Simulation summary

| Compound | Space group | Functional | Result |
|---|---|---|---|
| PrPO$_{4}$ | I4$_{1}$/amd | r²SCAN | depth of the hole polaron level 1.61 eV; stabilisation energy of the self-trapped hole relative to the delocalised hole 0.535 eV |
| KCr3S5 | C2/m | HSE | computed bandgap energy 2.08 eV |